Calculated properties

Formula  Space group  Functional  Calculated band gap [eV]
Ta10CoCu  C2/m  HSE06 hybrid DFT  0.00